DFT results

hexagonal TlPd (space group P6_3/mmc, no. 194)
functional: r2SCAN
formation energy from the elements: -0.21 eV per atom

monoclinic MnBiCa2O6 (space group P2_1/c, no. 14)
functional: HSE06
theoretical energy gap: 0.00 eV